Computed values

[r²SCAN+rVV10] CsCu2ICl2 (P21/m): mean Cs Bader volume = 36.6 Å^3, mean Cu Bader volume = 13.5 Å^3, mean I Bader volume = 41.5 Å^3, mean Cl Bader volume = 29.9 Å^3
[r2SCAN] BaSrCaWO6 (P222): calculated direct band gap = 3.34 eV, calculated E_g^SOC = 3.31 eV
[r2SCAN] Y2TiIr3 (P63/mmc): worst-axis ρ_0λ = 42.1 ×10⁻¹⁶ Ω m²
[r2SCAN] Nb3MoMn8 (P1): V_zz at the Mo nucleus = 3.99 ×10²¹ V/m², asymmetry parameter of the electric field gradient at Mo = 0.53, Mo quadrupolar coupling constant C_Q (absolute value) = 2.12 MHz, highest pure quadrupole resonance frequency of molybdenum = 0.607 MHz
[r2SCAN] La4Pd2N (C2/m): calculated band gap = 0.00 eV
[r2SCAN] BiTiSbO6 (P312): mean Bi Bader volume = 17.9 Å^3, mean Ti Bader volume = 6.8 Å^3, mean Sb Bader volume = 8.9 Å^3, mean O Bader volume = 14.0 Å^3
[r²SCAN+U] Li2AgUCl8 (P-1): electron effective mass for density of states calculations = 9.1 m_0, effective density of states in the conduction band at 300 K = 6.9e+20 per cm³, spacing of the two lowest conduction bands in the spin channel of the CBM = 0.01 eV, exchange splitting between the conduction band minima of the two spin channels = 0.51 eV, hole effective mass = 6.1 m_0, hole density-of-states effective mass = 6.5 m_0
[r²SCAN+rVV10 shifted to the HSE06 gap] Tl2HgNpBr8 (P2/m): real part of the refractive index at 589 nm with the electric field 37° off the a axis = 2.02, refractive index n along [010] at λ = 589 nm = 2.05, refractive index (589 nm, 41° from c) = 2.18
[r2SCAN] NaSrInBr4 (Imma): r2SCAN E_g w/o SOC = 3.09 eV
[r2SCAN] SrPtSn (Pnma): density of states at the Fermi level with spin-orbit coupling = 0.41 per eV per atom
[r2SCAN] PdAg2Zn3 (Cmmm): wavelength of the dip in reflectivity = 440 nm, reflectivity at the dip wavelength = 28 %
[HSE06] ThRuSb2 (P4/nmm): calculated E_g^SOC = 0.00 eV